Computed values

1. MnCu₂Zn₆ [C2/m, #12]: GGA-PBEsol (remark: not the ground state) longitudinal wave velocity of the polycrystalline aggregate 4.433 km/s, shear sound speed (polycrystalline) 2.037 km/s, Debye temperature from elastic wave velocities 290.4 K